Within r2SCAN+U, orthorhombic Ca3Cr2O7 (space group Cmc21) is found to have a per-axis rms displacement of Ca atoms from equilibrium at 0 K of 0.049 Å, a per-axis rms displacement of Cr atoms from equilibrium at 0 K of 0.036 Å and a per-axis rms displacement of O atoms from equilibrium at 0 K of 0.057 Å.
Within r2SCAN+rVV10, Ba3MnUS6 (space group R-3c) is found to have a per-axis rms displacement of Ba atoms from equilibrium at 0 K of 0.039 Å, a per-axis rms displacement of Mn atoms from equilibrium at 0 K of 0.050 Å, a per-axis rms displacement of U atoms from equilibrium at 0 K of 0.030 Å and a per-axis rms displacement of S atoms from equilibrium at 0 K of 0.054 Å.
Within r2SCAN meta-GGA, trigonal AlSnO3 (space group P-31m) is found to have a per-axis rms displacement of Al atoms from equilibrium at 0 K of 0.043 Å, a per-axis rms displacement of Sn atoms from equilibrium at 0 K of 0.032 Å and a per-axis rms displacement of O atoms from equilibrium at 0 K of 0.053 Å.
pyrite-type PbO2 was studied in r2SCAN meta-GGA, where its per-axis rms displacement of Pb atoms from equilibrium at 0 K equals 0.030 Å and its per-axis rms displacement of O atoms from equilibrium at 0 K equals 0.061 Å.
Within r2SCAN+rVV10, orthorhombic Ba2MnS3 (space group Pnma) is found to have a per-axis rms displacement of Ba atoms from equilibrium at 0 K of 0.039 Å, a per-axis rms displacement of Mn atoms from equilibrium at 0 K of 0.047 Å and a per-axis rms displacement of S atoms from equilibrium at 0 K of 0.054 Å.
Within r2SCAN meta-GGA, La2ScCrS6 (space group P21/c) is found to have a per-axis rms displacement of La atoms from equilibrium at 0 K of 0.038 Å, a per-axis rms displacement of Sc atoms from equilibrium at 0 K of 0.046 Å, a per-axis rms displacement of Cr atoms from equilibrium at 0 K of 0.042 Å and a per-axis rms displacement of S atoms from equilibrium at 0 K of 0.052 Å.
monoclinic ordered Mg0.5Cd0.5Se (space group Pc) was studied in r2SCAN+rVV10, where its per-axis rms displacement of Mg atoms from equilibrium at 0 K equals 0.063 Å, its per-axis rms displacement of Cd atoms from equilibrium at 0 K equals 0.048 Å and its per-axis rms displacement of Se atoms from equilibrium at 0 K equals 0.047 Å.
tetragonal ZnInGaTe4 (space group I-4) was studied in r2SCAN+rVV10, where its per-axis rms displacement of Zn atoms from equilibrium at 0 K equals 0.051 Å, its per-axis rms displacement of In atoms from equilibrium at 0 K equals 0.043 Å, its per-axis rms displacement of Ga atoms from equilibrium at 0 K equals 0.047 Å and its per-axis rms displacement of Te atoms from equilibrium at 0 K equals 0.041 Å.
orthorhombic CuInSeS (space group I212121) was studied in r2SCAN meta-GGA, where its per-axis rms displacement of Cu atoms from equilibrium at 0 K equals 0.055 Å, its per-axis rms displacement of In atoms from equilibrium at 0 K equals 0.041 Å, its per-axis rms displacement of Se atoms from equilibrium at 0 K equals 0.043 Å and its per-axis rms displacement of S atoms from equilibrium at 0 K equals 0.051 Å.
triclinic In(SeO3)(OH) (space group P-1) was studied in r2SCAN meta-GGA, where its per-axis rms displacement of In atoms from equilibrium at 0 K equals 0.037 Å, its per-axis rms displacement of H atoms from equilibrium at 0 K equals 0.155 Å, its per-axis rms displacement of Se atoms from equilibrium at 0 K equals 0.040 Å and its per-axis rms displacement of O atoms from equilibrium at 0 K equals 0.064 Å.
Within r2SCAN meta-GGA, BaTiSi3O9 (space group P-6c2) is found to have a per-axis rms displacement of Ba atoms from equilibrium at 0 K of 0.042 Å, a per-axis rms displacement of Ti atoms from equilibrium at 0 K of 0.038 Å, a per-axis rms displacement of Si atoms from equilibrium at 0 K of 0.041 Å and a per-axis rms displacement of O atoms from equilibrium at 0 K of 0.058 Å.
tetragonal Ti5Se4 (space group I4/m) was studied in r2SCAN meta-GGA, where its per-axis rms displacement of Ti atoms from equilibrium at 0 K equals 0.043 Å and its per-axis rms displacement of Se atoms from equilibrium at 0 K equals 0.039 Å.
rammelsbergite (NiAs2) (space group Pnnm) was studied in r2SCAN meta-GGA, where its per-axis rms displacement of Ni atoms from equilibrium at 0 K equals 0.038 Å and its per-axis rms displacement of As atoms from equilibrium at 0 K equals 0.038 Å.
Within r2SCAN meta-GGA, orthorhombic BaCaGa4O8 (space group Imm2) is found to have a per-axis rms displacement of Ba atoms from equilibrium at 0 K of 0.040 Å, a per-axis rms displacement of Ca atoms from equilibrium at 0 K of 0.049 Å, a per-axis rms displacement of Ga atoms from equilibrium at 0 K of 0.038 Å and a per-axis rms displacement of O atoms from equilibrium at 0 K of 0.060 Å.
Within r2SCAN+U, RbCr(C2O4)2·2H2O (space group C2/m) is found to have a per-axis rms displacement of Rb atoms from equilibrium at 0 K of 0.056 Å, a per-axis rms displacement of Cr atoms from equilibrium at 0 K of 0.045 Å, a per-axis rms displacement of H atoms from equilibrium at 0 K of 0.131 Å, a per-axis rms displacement of C atoms from equilibrium at 0 K of 0.062 Å and a per-axis rms displacement of O atoms from equilibrium at 0 K of 0.072 Å.
Within r2SCAN meta-GGA, orthorhombic LaSi3N5 (space group P212121) is found to have a per-axis rms displacement of La atoms from equilibrium at 0 K of 0.033 Å, a per-axis rms displacement of Si atoms from equilibrium at 0 K of 0.038 Å and a per-axis rms displacement of N atoms from equilibrium at 0 K of 0.052 Å.